{"formula": "HfCu2In", "sg": "#225", "xc": "AM05", "V/N [Å3/atom]": 16}
{"formula": "NbMo5Pt2", "sg": "P-4m2", "xc": "DFT (PBEsol)", "incompressibility [GPa]": 276}